Computed values

TiO2 in the rutile structure with Sb on 1 of the Ti sites and N on 1 of the O sites in 8 formula units (lowest-energy configuration found, zero stress, space group Imm2, ideal rutile axes a ≤ b) was studied in DFT-LDA (remark: not checked against measurements), where its cell parameter a equals 4.576 Å, its b-axis length equals 4.576 Å, its lattice constant c equals 2.957 Å, its cell volume divided by the number of formula units equals 30.96 Å^3 and its max(abs(α − 90°), abs(β − 90°), abs(γ − 90°)) equals 0.3 degrees.

interstitial H in amorphous In-Ga-Zn oxide (In:Ga:Zn = 2:1:2) (161-atom sample no. 1) was studied in r2SCAN meta-GGA (remark: a learned potential made the glass; not checked against measurements), where its site-averaged energy over all O sites above the lowest-energy form found, q = +1 equals 0.82 eV and its SD of the energy over all O sites, q = +1 equals 0.36 eV.

Within r2SCAN-D4/SMD//B3LYP-D4 with no outer waters, the aqueous conversion of [Zr(NO2)(OH)3(H2O)2] (distorted octahedral, singlet, ligand bound by 1 O) to [Zr(NO2)(OH)3(H2O)3] (capped octahedral, singlet, ligand bound by 1 O) (balanced by liquid water; ligand, in any protonation state: nitrite) (remark: not checked against measurements) is found to have a change in standard Gibbs free energy at 25 °C of 24.1 kJ/mol.

a normal Si-Si bond in the near-interface region of SiO2 on (001)-oriented Si (model 2) (1.9 Å into the Si from interface 1, total charge 0, reaction: Si-Si + H2O → Si-OH + H-Si) was studied in HSE06 hybrid DFT (remark: one path at one site in one model; not checked against measurements), where its forward reaction barrier equals 1.80 eV, its back-reaction barrier, Eb,rev equals 2.24 eV and its EFS − EIS equals -0.45 eV.

Within HISS, a Si dangling bond (backed by three Si, a model of the Pb1 centre) near the interface of Si4O5N2/Si(001) interface (1.0 Å into the Si from interface 2, total charge 0, reaction: Si-H → bare Si + H in a nearby bond) (remark: one path at one site in one model; the same calculation in HSE06 missed its lab check) is found to have a forward reaction barrier of 2.79 eV.

the reaction Hhfac* → hfac* + H* on Rh(111) (Hhfac: hexafluoroacetylacetone (enol), hfac: hexafluoroacetylacetonate) was studied in optB88-vdW//rev-vdW-DF2 (remark: the same calculation in rev-vdW-DF2 missed its lab check), where its activation energy from the adsorbed reactant equals 0.90 eV and its apparent activation energy relative to the gas-phase reactant equals -1.06 eV.

SiF3N(CH3)2* → SiF2N(CH3)2* + F* on Co/Si-terminated CoSi(100) was studied in rev-vdW-DF2, where its transition-state Si–F bond length for the bond being broken equals 1.72 Å, its transition-state imaginary-mode wavenumber with immobile slab atoms, sign dropped equals 34 1/cm, its Bader charge on the adsorbate in the transition state (net) equals -0.32 e and its E_ZPE(TS) − E_ZPE(IS) equals -0.03 eV.

An O atom (bonded to 3 Hf at 2.04 to 2.18 Å; 2.5 Å from the defect's centre; 4.4 Å into the amorphous HfO2 from the electrode's outer plane) at interstitial O (4.3 Å into the amorphous HfO2 from the electrode's outer plane) in a stack of TiN(001)/a-HfO2/TiN(001) (+5.2 O/nm²) was studied in r2SCAN meta-GGA (remark: one small model of the interface; the stack has a lower, rebuilt form; includes a wider rearrangement of the stack; atoms move off their sites), where its ground-state net Bader charge on the oxygen atom equals -1.33 e and its electron gain on the core-hole atom in bands within about 1 eV of the Fermi level equals 0.00.

Within HSE06 hybrid DFT, indium-site beryllium in bixbyite indium sesquioxide (6-fold O-coordinated In site, mean distance 2.19 Å, total magnetic moment 1 μB for q = 0 and 0 μB for q = -1) (remark: the same atoms are lower as another defect; such values missed their lab check) is found to have a ΔE_rel at q = 0, initial geometry q = -1 of 0.91 eV, a Huang–Rhys factor in charge state 0, starting from the geometry of charge state -1 of 28, an effective phonon energy ħΩ in charge state 0, along the 0/-1 configuration coordinate of 27 meV, a ΔE_rel at q = -1, initial geometry q = 0 of 1.15 eV, a Huang–Rhys factor in charge state -1, starting from the geometry of charge state 0 of 33 and an effective phonon energy ħΩ in charge state -1, along the 0/-1 configuration coordinate of 31 meV.

the gas-phase reaction SiCl3N(C(CH3)(NCH3))(CH3) → SiCl3NC(CH3)(NCH3) + CH3 was studied in PBE0-D3(BJ) (remark: not checked against measurements), where its ΔHr(T = 298 K) equals 355.1 kJ/mol and its ΔS_reaction (T = 298 K, P = 1 bar) equals 185 J/(mol K).

the gas-phase dissociative electron attachment e⁻ + SiMe2I2 → SiMeI2⁻ + CH3 was studied in ωB97M-V//ωB97X-D3(BJ) (remark: not checked against measurements), where its thermochemical threshold at 0 K equals 1.14 eV.

Within rev-vdW-DF2, adsorbed Ni(CH3C(O)CHC(CH2)O) on Ni(111) (remark: this method missed its lab check) is found to have an E_f (vs. Ni(s), CH4(g), H2O(g), H2(g)) of 5.32 eV.